Computed values

rev-vdW-DF2 run on Cl-covered Si(110), band of the symmetric Si-Cl stretch of Cl bonded to Si (one mode per cell) at the reacting site after the step SiCl2(g) + Cl* → SiCl3* (at a surface Si atom), 1.3 nm² cell (remark: the product may have lower forms) finished: bond length averaged over the stretching bonds = 2.053 Å
rev-vdW-DF2 with spin-orbit coupling run on bilayer of WSSe (Se-W-S from the bottom) on MoSSe (Se-Mo-S from the bottom) in AbA BaB stacking, atomic planes listed from the bottom, A/B/C for anions, layers strained to share one in-plane unit cell (remark: not checked against measurements) finished: E_VBM(K) − E_vac (top side) = -5.808 eV, layer-resolved VBM weight (layer 1, numbered bottom to top) = 1 %, layer-resolved VBM weight (layer 2, numbered bottom to top) = 99 %, E_CBM(K) − E_vac (top side) = -5.204 eV, layer-projected weight of the conduction band minimum (CBM) on layer 1 from the bottom = 100 %, layer-projected weight of the conduction band minimum (CBM) on layer 2 from the bottom = 0.00 %
r2SCAN+rVV10//rev-vdW-DF2 run on chlorine-assisted abstraction NH3* + Cl* → NH2* + HCl* on Mo(110) precovered with 5.3 Cl per nm², A = 1.12 nm² (remark: not checked against measurements; the layer rearranges into a higher form than its reference, and a lower one may exist; an adsorbed state may be short-lived) finished: reaction energy for separately adsorbed reactants and products = 1.44 eV
B2GP-PLYP-D3(BJ)//ωB97X-D3(BJ) run on gas-phase dissociative ionization e⁻ + Rh(EtCp)(C2H4)2 → Rh(EtCp)(C2H4) + C2H4⁺ + 2 e⁻ (remark: not checked against measurements) finished: thermodynamic threshold energy at 0 K = 12.11 eV
one-shot HSE06 on r2SCAN+rVV10 orbitals and geometries run on isolated GaN(11-20) slab of 7 cation planes built from the P6_3mc wurtzite phase, before adsorption (remark: not checked against measurements) finished: surface energy (mean of both faces) = 1.88 J/m2, energy referenced to the bulk hexagonal wurtzite (P63mc) crystal = 478.5 meV per cation
HSE06 run on interstitial O in amorphous In-Ga oxide (In:Ga = 2:1), at a site where it rests at charge 0 as a peroxide ion, with O bonded to Ga at 2.07 Å, In at 2.31 Å, In at 2.55 Å, and O bonded to In at 2.14 Å, In at 2.19 Å, Fermi level at the conduction band minimum, against ½O2 (remark: a learned potential made the glass; not checked against measurements, and a related check on crystals missed; a single hole may be bound too weakly; one site in one model) finished: formation energy at charge -1 = 0.81 eV
RPBE on r2SCAN geometries run on Na_Ru in a-Ru50Ta50, mean value over the sites sampled (remark: the same calculation in r2SCAN missed its lab check; a learned potential made the glass; only 1 site gave a value; sites were chosen for an easy hop of the host's atom) finished: activation energy offset from ruthenium self-diffusion by vacancy hopping (migration energy difference minus vacancy binding energy) = -1.21 eV
a collision-limit estimate on ωB97M(2)//PBE0-D3(BJ) run on gas-phase reaction [YCl3]2 → 2 YCl3 (remark: not checked against measurements) finished: upper-limit estimate of log10(k_∞ / s⁻¹) at T = 200 °C = -5.3, upper-limit estimate of log10(k_∞ / s⁻¹) at T = 300 °C = -1.2, upper-limit estimate of log10(k_∞ / s⁻¹) at T = 400 °C = 1.8
rev-vdW-DF2//r2SCAN+rVV10 run on otherwise H-passivated 4H-SiC (0001) surface, reaction Br* + H* → HBr(g) (recombinative desorption) at two neighbouring top atoms (Si-Br and Si-H), simulation cell of area 0.98 nm² (remark: not checked against measurements) finished: reaction energy ΔE with the products at infinite separation = 4.11 eV
PBEsol (partly with r2SCAN force constants) + T-matrix and Boltzmann transport run on ZnInGaO4 (R3m), vacancy on Zn's site, ordered model, charge -2, no free-carrier scattering, 1e20 defects/cm³ (remark: the same calculation in r2SCAN missed its lab check on dopants that give free carriers; the defect's scattering is probably a little low; the real, disordered material conducts heat much less well; a lower structure may have been missed; this charge state may not be the stable one) finished: average phonon-defect scattering rate at 0.5 THz = 0.064 ns⁻¹, average phonon-defect scattering rate at 1 THz = 1.0 ns⁻¹, average phonon-defect scattering rate at 1.5 THz = 6.3 ns⁻¹, average phonon-defect scattering rate at 2 THz = 29 ns⁻¹, average phonon-defect scattering rate at 3 THz = 65 ns⁻¹, average phonon-defect scattering rate at 4 THz = 85 ns⁻¹
ωB97M-V//r2SCAN+rVV10 run on amorphous SiO2 with 4.1×10¹⁴ OH/cm², benzotriazole adsorbed, supercell area of 1.45 nm² (remark: not checked against measurements; one patch of a glass that a learned potential made; the slab has a lower form) finished: non-dissociative adsorption energy (negative if bound) = -1.43 eV
optB88-vdW//rev-vdW-DF2 run on SiH2Cl2* → SiHCl2* + H* on Co-precovered Co/Si-terminated CoSi(100) (20.5 Co/nm²), A = 1.17 nm² (remark: the same calculation in rev-vdW-DF2 missed its lab check on clean surfaces' barriers; an adsorbed state may be short-lived; the saddle is mainly another motion than the bond's breaking; further bonds break past the saddle) finished: activation energy of the reverse reaction from the separately adsorbed products = 2.02 eV
r2SCAN+rVV10//rev-vdW-DF2 run on C6H6 adsorbate layer on the mixed Mo–N termination of β-Mo2N(001), A = 1.08 nm² (remark: not checked against measurements) finished: adsorption energy per adsorbate averaged over the adlayer, 0.9 per square nanometre, negative if bound = -2.86 eV, adsorption energy per adsorbate averaged over the adlayer, 1.9 per square nanometre, negative if bound = -2.89 eV
r2SCAN-D4/SMD//B3LYP-D4 with 12 explicit outer waters run on the aqueous half-reaction [Ti(OH)4(H2O)2] + e⁻ ⇌ [Ti(OH)4(H2O)2]⁻ (remark: the method's mean absolute error on like measurements is 0.30 V) finished: E⁰ vs. standard hydrogen electrode = -1.21 V
ωB97M-V//r2SCAN+rVV10 run on non-crystalline Si3N4 with 4.3 surface NH2 and 4.3 surface NH per square nanometer, reaction N-H* + SiMe3(NHSiMe3) → N-SiMe3* + SiMe3(NH2) (SiMe3(NHSiMe3) = hexamethyldisilazane), supercell area of 1.16 nm² (remark: r2SCAN+rVV10 missed its lab check on barriers; its edge-sharing tetrahedra may be unusually reactive; one patch of a glass that a learned potential made; the slab has a lower form) finished: ΔE‡ (from the adsorbed state) = 1.87 eV, apparent activation energy relative to the separated reactants = 0.98 eV
PBEsol run on bare p(2x2) Ge(100) slab with buckled Ge–Ge dimers, band of the Hf-Cl stretch of Cl bonded to Ge and Hf (one mode per cell) at the reacting site after the step HfCl4 → HfCl3* + Cl*, simulation cell of 1.3 nm² (remark: the product may have lower forms) finished: harmonic vibrational wavenumber ν̃ = 303 cm-1
LDA on r2SCAN+rVV10 geometries run on Y_Hf–V_O pair at the 180° domain wall lying in the (100) plane of the polar o-phase (Pca2₁) of HfO2, tetragonal distortion in phase across the boundary, polar layers not offset, net charge +1, pair at nonpolar parent coordinates (0, 0, 0) and (0.25, -0.25, 0.25), O site of coordination number 3, 51 Å² of boundary per pair (remark: not checked against measurements; the defect changes its form as the wall passes; uncorrected for its images' field, which can attract the wall) finished: absolute energy difference between the two domains = 0.169 eV
r2SCAN+rVV10//rev-vdW-DF2 run on surface-bound CH3CH2CH2 on (210)-oriented TiSi (silicon termination, axial lengths b < c < a) (remark: the same calculation in rev-vdW-DF2 missed its lab check) finished: reaction energy of formation from gaseous CH4 and gaseous H2 = 1.76 eV
transition-state theory on PBE0-D3(BJ) run on gas-phase reaction AlMe3 + HF → AlMe2F + CH4 (remark: not checked against measurements; the reactants first form a complex; the barrier from the reactants' complex may be much higher) finished: common logarithm of the pseudo-unimolecular rate constant in s⁻¹ at 200 °C with the co-reactant at 100 Pa = 6.2, common logarithm of the pseudo-unimolecular rate constant in s⁻¹ at 300 °C with the co-reactant at 100 Pa = 5.6, common logarithm of the pseudo-unimolecular rate constant in s⁻¹ at 400 °C with the co-reactant at 100 Pa = 5.3
r2SCAN+rVV10 run on vacancy-compensated Ca-doped Pca2₁ ZrO2, Ca on 3.12% of cation sites and vacancies on 1.56% of O sites, (001) film, 0% biaxial strain, Zr31CaO63 SQS cell, single domain, axis 1 = long axis, axis 3 ∥ P (fluorite reference) (remark: not checked against measurements) finished: out-of-plane d33,f of a substrate-clamped film = -4.02 pm/V
PBEsol run on coincidence interface of B20 CoSi(001) with O-terminated α-quartz SiO2(0001), coincidence-site match of 8:7 surface cells, θ = 0°, SiO2 strain 2.9%, 1.8% (remark: the same calculation in r2SCAN missed its lab check; an idealized interface; a lower structure may exist; the partner has distorted; the bare oxygen-rich face may have a lower form; the interface was relaxed in a higher electronic state; its electronic or magnetic state is unsure) finished: adhesion energy = 4.23 J/m2, W_sep, each face keeping its interfacial atoms = 4.86 J/m2
rev-vdW-DF2//r2SCAN+rVV10 run on amorphous Al2O3 with 7.2×10¹⁴ OH/cm², inhibitor layer of imidazole (bound by imidazole → imidazole*), supercell area of 1.11 nm² (remark: r2SCAN+rVV10 missed its lab check on layers' densities and losses; one patch of a glass that a learned potential made; the slab has a lower form) finished: ΔE_rxn per added molecule, 0 → 0.9 nm⁻² = -1.45 eV
r2SCAN ΔSCF run on non-crystalline In-Zn oxide of metal composition In:Zn = 1:1, O atom (of those within 4 Å) whose 1s level changes most at an O vacancy holding two H (charge 0) (remark: not checked against measurements; a learned potential made the glass; some sites include a lasting rearrangement of the glass) finished: ΔE_B(O 1s) relative to the O average in the defect-free film (mean of 4 sites) = 0.09 eV, ΔBE(O 1s) relative to the O mean in the defect-free film (min of 4 sites) = -0.17 eV, highest O 1s core-level shift among 4 sites, relative to the mean O 1s binding energy of the defect-free film = 0.42 eV, site-to-site variation (1σ) in the O 1s core-level shift across 4 sites = 0.24 eV
PBE0-D3(BJ) run on the gas-phase reaction Ge(OEt)4 → GeH(OEt)3 + MeCHO (remark: not checked against measurements) finished: 298 K reaction enthalpy = 110.6 kJ/mol, ΔrS(298 K, 1 bar) = 193 J/(mol K)
PBEsol ΔSCF on r2SCAN+rVV10 geometries run on Ir(111) surface with a 1/4 ML (2×2) oxygen overlayer in fcc hollow sites, N atom (bonded to 2 C and Si; one of 3 alike) of intact adsorbed SiH(NMe2)3, adsorbate coverage of 0.98 per nm² (remark: its lab check passed, but had no case like this; at best metastable, as a reacted form is lower) finished: N 1s binding energy (referenced to the Fermi level, calibrated to one measured line) = 398.66 eV
RPBE run on Co at the Σ7 symmetric tilt GB with (321) boundary plane and [-111] rotation axis in fcc Cu, one solute per 0.96 nm² of boundary area (remark: only its sign in r2SCAN was checked against measurements) finished: Rice-Wang strengthening energy per solute atom (positive = strengthening, negative = embrittling), solute in its most stable site on either fracture surface = -0.05 eV
harmonic transition-state theory on r2SCAN+rVV10//rev-vdW-DF2 run on the reaction cyclo[CH(SiI)CHCHCHCH]* → cyclo[CH(Si)CHCHCHCH]* + I* on Si-terminated IrSi(011) (axes b < a < c) (remark: the same calculation in rev-vdW-DF2 missed its lab check on barriers) finished: 200 °C forward rate constant, log10(k/s⁻¹) = 3.0, 300 °C forward rate constant, log10(k/s⁻¹) = 4.7, 400 °C forward rate constant, log10(k/s⁻¹) = 6.0, 300 °C reverse rate constant per site at unit coverages, log10(k/s⁻¹) = 7.6
ωB97X-D3(BJ) run on gas-phase ligand-exchange reaction BCl3 + SiH3N(CH3)2 → BCl2N(CH3)2 + SiH3Cl finished: singlet TS entropy relative to isolated reactants (T = 298 K, p = 1 bar) = -194.6 J/(mol K), ΔZPVE from the separated reactants to the singlet TS = 10.0 kJ/mol
rev-vdW-DF2 run on reaction ScBr* → Sc* + Br* on Al/Sc-terminated Al3Sc(111) precovered with 13.8 Al per nm², A = 1.16 nm² (remark: this method missed its lab check on clean surfaces' barriers) finished: activation energy from the adsorbed reactant = 1.23 eV, activation energy of the reverse reaction from the separately adsorbed products = 0.11 eV, change in transition-state energy from the clean surface, with both energies relative to the gas = 0.66 eV
PBEsol ΔSCF on HSE06 geometries run on structural model 2 of the SiO2 film on Si3N4, N atom (bonded to 3 Si at 1.71 to 1.78 Å; 1.8 Å from the defect's centre; 0.6 Å into the amorphous Si3N4 from the interface) at a Si dangling bond (backed by three N) (charge 0; spin moment 1 μB; 2.3 Å into the amorphous Si3N4 from the interface) in a stack (remark: atoms' shifts narrowly missed their lab check; one small model of the interface) finished: initial-state part of ΔE_B(N 1s) w.r.t. the mean E_B of interior sites in amorphous Si3N4 with the defect absent = 0.23 eV, final-state relaxation component of the nitrogen 1s photoemission shift from the average line inside the amorphous Si3N4 before the defect is introduced = 0.11 eV
r2SCAN+rVV10 run on 4-atom nickel nucleus on the clean TiN(100) surface, putative global minimum, unreacted with the surface (remark: this method missed its lab check) finished: island binding energy per atom with respect to well-separated adatoms (> 0 if bound) = 0.89 eV, energy required to detach a single atom from the cluster onto the bare surface as an isolated adatom = 1.46 eV, energy per atom relative to the bulk metal = 1.29 eV, per-atom atomization energy of the supported cluster, to free atoms and the bare surface = 3.55 eV, splitting energy into 2-atom + 2-atom adsorbed clusters = 1.28 eV
transition-state theory on rev-vdW-DF2//r2SCAN+rVV10 run on clean W(110) surface, tetrakis(dimethylamido)hafnium adsorbed on a full inhibitor layer of trichloro(propyl)silane (bound by Si(nPr)Cl3 → SiC3H7* + 3 Cl*; 1.3 per nm²), supercell area 1.48 nm², p_gas = 10 Pa (remark: not checked against measurements; the inhibitors move aside, over an unknown barrier; with estimated vibrations) finished: log10(θ) at adsorption-desorption equilibrium for the intact molecule, 250 °C, reactions ignored = -7.7